Computed values

crystal; theory; remark; result
BiSe2(100) (C2/m)/CaB2O4(001) (Pbcn) heterostructure; r2SCAN+rVV10 with HSE06 band edges; -; "valence-band offset (BiSe2 minus CaB2O4) 2.53 eV; conduction-band offset (BiSe2 minus CaB2O4) -3.75 eV"
MgS(100) (Fm-3m)/CdSnP2(100) (I-42d) heterostructure; r2SCAN+rVV10 with HSE06 band edges; -; "valence-band offset (MgS minus CdSnP2) -0.881 eV; conduction-band offset (MgS minus CdSnP2) 1.75 eV"
Si(110) (Fd-3m)/BiOF(001) (P4/nmm) heterostructure, fit 2; r2SCAN+rVV10 with HSE06 band edges; -; "valence-band offset (Si minus BiOF) 3.52 eV; conduction-band offset (Si minus BiOF) 0.437 eV"
R-3m RbNdSe2(10-11) on I-42d CuInSe2(110); r2SCAN+rVV10 with HSE06 band edges; 4f levels left out; "valence-band offset (RbNdSe2 minus CuInSe2) -0.557 eV; conduction-band offset (RbNdSe2 minus CuInSe2) 1.21 eV"
Pnma MoO3(100) on P21/m V2O5(001); r2SCAN+rVV10 with HSE06 band edges; -; "valence-band offset (MoO3 minus V2O5) 0.299 eV; conduction-band offset (MoO3 minus V2O5) 0.669 eV"
RbBr(110) (Fm-3m)/ScAlN2(110) (Pmc21) [wurtzite (10-10)] heterostructure, fit 2; r2SCAN+rVV10 with HSE06 band edges; -; "valence-band offset (RbBr minus ScAlN2) -1.77 eV; conduction-band offset (RbBr minus ScAlN2) -0.623 eV"
ZnGa2O4(100) (Fd-3m)/Sr3As4(110) (Fdd2) heterostructure; r2SCAN+rVV10 with HSE06 band edges; -; "valence-band offset (ZnGa2O4 minus Sr3As4) -3.60 eV; conduction-band offset (ZnGa2O4 minus Sr3As4) -0.317 eV"
GeSe(001) (Pnma)/ZnTe(110) (F-43m) heterostructure; r2SCAN+rVV10 with HSE06 band edges; -; "valence-band offset (GeSe minus ZnTe) 0.410 eV; conduction-band offset (GeSe minus ZnTe) -0.293 eV"
RbNdS2(0001) (R-3m)/Bi2Te3(0001) (R-3m) heterostructure; r2SCAN+rVV10 with HSE06 band edges; 4f levels left out; "valence-band offset (RbNdS2 minus Bi2Te3) 0.598 eV; conduction-band offset (RbNdS2 minus Bi2Te3) 3.41 eV"
GeSe(100) (Pnma)/MgS(100) (Fm-3m) heterostructure; r2SCAN+rVV10 with HSE06 band edges; -; "valence-band offset (GeSe minus MgS) 1.22 eV; conduction-band offset (GeSe minus MgS) -1.28 eV"
ZnGeP2(100) (I-42d)/BiGaO3(001) (Pcca) heterostructure; r2SCAN+rVV10 with HSE06 band edges; -; "valence-band offset (ZnGeP2 minus BiGaO3) 1.56 eV; conduction-band offset (ZnGeP2 minus BiGaO3) 0.487 eV"
Fm-3m CaS(100) on Fm-3m CaTe(100); r2SCAN+rVV10 with HSE06 band edges; -; "valence-band offset (CaS minus CaTe) -0.989 eV; conduction-band offset (CaS minus CaTe) 0.382 eV"
La4O4Se3(110) (Amm2)/MoTe2(0001) (P63/mmc) heterostructure; r2SCAN+rVV10 with HSE06 band edges; -; "valence-band offset (La4O4Se3 minus MoTe2) 0.382 eV; conduction-band offset (La4O4Se3 minus MoTe2) 1.40 eV"
TiO2(110) (P42/mnm)/AlWO4(20-1) (C2/m) heterostructure; r2SCAN+rVV10 with HSE06 band edges; -; "valence-band offset (TiO2 minus AlWO4) -0.794 eV; conduction-band offset (TiO2 minus AlWO4) 0.251 eV"
GeSb2Te4(0001) (R-3m)/La2Zr2O7(110) (Fd-3m) heterostructure; r2SCAN+rVV10 with HSE06 band edges; -; "valence-band offset (GeSb2Te4 minus La2Zr2O7) 1.95 eV; conduction-band offset (GeSb2Te4 minus La2Zr2O7) -3.37 eV"
TiS3(001) (P21/m)/SrZrN2(10-14) (R-3m) heterostructure; r2SCAN+rVV10 with HSE06 band edges; -; "valence-band offset (TiS3 minus SrZrN2) -0.690 eV; conduction-band offset (TiS3 minus SrZrN2) -0.751 eV"